Simulation summary

Q: What does r2SCAN+rVV10 give for an Ibam silicon disulfide (010)/Pnma PbBi2S4 (001) junction?
A: The work of interfacial separation is 0.221 J m⁻², the minimum interfacial distance is 3.39 Å and the interface dipole is -0.202 eV.

Q: What does r2SCAN+rVV10 give for a P-3m1 CaMg2As2 (10-11)/C2/c bismuth vanadate (11-1) junction, coincidence cell 2?
A: The work of interfacial separation is 0.796 J m⁻², the minimum interfacial distance is 1.98 Å and the interface dipole is -0.0492 eV.

Q: What does r2SCAN+rVV10 give for a Fm-3m titanium nitride (100)/Pm-3m Na3OCl (100) junction, coincidence cell 2?
A: The minimum interfacial distance is 1.93 Å and the interface dipole is 1.15 eV.

Q: What does r2SCAN+rVV10 give for Fm-3m Al(111) on I4/mmm Sr4P2O(001)?
A: The minimum interfacial distance is 2.36 Å and the interface dipole is 1.82 eV.

Q: What does r2SCAN+rVV10 give for a Pnma zirconium monogermanide (010)/Fm-3m lead selenide (100) junction?
A: The minimum interfacial distance is 2.71 Å and the interface dipole is -0.0387 eV.

Task: estimate the r2SCAN+rVV10 with HSE06 band edges result for P21/m zirconium triselenide (001) on top of P-1 CaGe2O5 (10-1).
Answer: ΔE_v (ZrSe3 relative to CaGe2O5) 0.990 eV and ΔE_c (ZrSe3 relative to CaGe2O5) -2.73 eV

Q: What does r2SCAN+rVV10 give for a P42/mnm tantalum dioxide (100)/Fm-3m magnesium oxide (100) junction?
A: The minimum interfacial distance is 1.97 Å and the interface dipole is 1.45 eV.

Task: estimate the r2SCAN+rVV10 result for a Pa-3 palladium diarsenide (100)/Fm-3m calcium selenide (100) junction.
Answer: minimum interfacial distance 3.01 Å and interface dipole 0.720 eV

Task: estimate the r2SCAN+rVV10 result for a Pnma LaAsTe (001)/Fd-3m silicon (110) junction, coincidence cell 2.
Answer: work of interfacial separation 1.26 J m⁻², minimum interfacial distance 2.56 Å and interface dipole -1.38 eV

Q: What does r2SCAN+rVV10 with HSE06 band edges give for Fm-3m platinum (100) on top of I4/mcm barium ditelluride (112), coincidence cell 2 (remark: this method failed a lab check: a barrier's change between two metals on one substrate)?
A: The Schottky barrier height for electrons is 0.881 eV and the Schottky barrier height for holes is 0.199 eV.

Q: What does r2SCAN with HSE06 band edges give for the CoZn/a-ZrO2 interface (remark: a learned potential made the glass; doubtful)?
A: The Schottky barrier height for holes is 4.08 eV.

Q: What does r²SCAN give for tetragonal Nb2Ti2BaO6 (space group No. 123)?
A: The E_form is -2.89 eV per atom.

Task: estimate the r2SCAN+rVV10, for its lowest face result for orthorhombic CoCr5V6 (space group No. 71).
Answer: surface formation energy per unit area 2.97 J m⁻² and Φ 3.75 eV

Task: estimate the r2SCAN+rVV10 result for an Im-3m sodium (110)/Pna21 magnesium silicon nitride (010) junction.
Answer: minimum interfacial distance 2.29 Å and interface dipole -0.430 eV

Task: estimate the HSE result for orthorhombic Ca2SrO3 (space group No. 71).
Answer: electron complexity factor (HSE06) 2.9, minimum eigenvalue of the electron effective mass tensor at the HSE06 level 0.51 mₑ, maximum eigenvalue of the electron effective mass tensor at the HSE06 level 0.57 mₑ, smallest HSE06 direct gap between the first and second conduction bands near the band edge 1 eV, assured N_v*K* for electrons (HSE06) 1.2 and assured electron DOS mass m_de calculated with the HSE06 hybrid functional 0.61 mₑ

Task: estimate the r2SCAN+rVV10 result for single-layer platinum disulfide in contact with platinum (111).
Answer: unrelaxed work of separation W_sep 1.60 J m⁻², interlayer distance 2.18 Å, work function Φ of the contact 5.85 eV and E_vac(with sheet) − E_vac(without sheet) -0.438 eV

Task: estimate the r2SCAN+rVV10 result for P-6m2 TaN(10-10) on F-43m LiZnN(110) (remark: this method failed a lab check: work of separation).
Answer: work of interfacial separation 1.29 J m⁻²

Q: What does r2SCAN+rVV10 give for a Pm-3m HoHg (100)/Fm-3m yttrium monoselenide (100) junction?
A: The work of interfacial separation is 1.46 J m⁻², the minimum interfacial distance is 2.87 Å and the Φ(HoHg) − Φ(YSe) is 0.801 eV.

Task: estimate the r2SCAN+rVV10 with HSE06 band edges result for Fd-3m germanium (111) on top of R-3m gallium germanium telluride (0001).
Answer: ΔE_v (Ge relative to GaGeTe) 0.0917 eV and ΔE_c (Ge relative to GaGeTe) -0.0413 eV

Q: What does r2SCAN+rVV10 give for a Fm-3m magnesium silicide (110)/R-3c lanthanum aluminate (10-14) junction?
A: The work of interfacial separation is 1.51 J m⁻², the minimum interfacial distance is 1.95 Å and the interface dipole is 0.834 eV.

Q: What does r2SCAN+rVV10 give for an I4/mmm TiGa3 (001)/P4/nmm tungsten trioxide (001) junction (remark: this method failed a lab check: work of separation)?
A: The work of interfacial separation is 1.72 J m⁻².

Task: estimate the r2SCAN+rVV10 result for P42/nmc ZrO2(001) on F-43m CuCl(100), fit 2.
Answer: work of interfacial separation 0.831 J m⁻², minimum interfacial distance 1.97 Å and interface dipole -0.144 eV

Task: estimate the r2SCAN+rVV10 with HSE06 band edges result for I-42d copper gallium sulfide (110) on top of Pm-3m barium stannate (110).
Answer: ΔE_v (CuGaS2 relative to BaSnO3) 2.34 eV and ΔE_c (CuGaS2 relative to BaSnO3) 1.94 eV

Q: What does r2SCAN+rVV10 with HSE06 band edges give for a WSi2N4/tin diselenide van der Waals heterostructure (remark: unreliable, as it has next to no gap; this method failed a lab check: barrier for holes)?
A: The ΔE_v (SnSe2 relative to WSi2N4) is -0.788 eV.

Q: What does r²SCAN give for Pb3Cr on amorphous Al2O3 (remark: a learned potential made the glass)?
A: The vacuum work function of the electrode cleaved from the insulator is 3.89 eV and the unrelaxed work of separation is 0.250 J m⁻².

Q: What does r2SCAN+rVV10 give for P-3m1 Pr2O2S(0001) on Fd-3m Si(111), fit 4?
A: The minimum interfacial distance is 1.73 Å.

Q: What does r2SCAN+rVV10 give for P63/mmc Ti(0001) on P-31c Ti6O(10-11), fit 2?
A: The work of interfacial separation is 4.18 J m⁻², the minimum interfacial distance is 2.62 Å and the Φ(Ti) − Φ(Ti6O) is 1.09 eV.

Task: estimate the r2SCAN+rVV10 with HSE06 band edges result for Pnnm ruthenium diarsenide (010) on top of F-43m gallium arsenide (110).
Answer: ΔE_v (RuAs2 relative to GaAs) -0.768 eV and ΔE_c (RuAs2 relative to GaAs) -1.08 eV

Task: estimate the r²SCAN result for the (131) surface of Ti6N5 (space group C2/m).
Answer: vacuum work function 2.88 eV

Task: estimate the r2SCAN+rVV10 result for a R-3m PtCoO2 (0001)/Fm-3m lanthanum monotelluride (100) junction.
Answer: work of interfacial separation 4.12 J m⁻², minimum interfacial distance 2.22 Å and Φ(PtCoO2) − Φ(LaTe) 5.07 eV

Q: What does r2SCAN+rVV10 give for a Fm-3m gold (100)/Ibam silicon diselenide (110) junction?
A: The minimum interfacial distance is 2.72 Å and the interface dipole is 1.13 eV.

Q: What does r2SCAN+rVV10 give for a Fm-3m Co2FeAl (100)/Pm-3m strontium titanate (100) junction, coincidence cell 2 (remark: this method failed a lab check: work of separation)?
A: The work of interfacial separation is 2.87 J m⁻².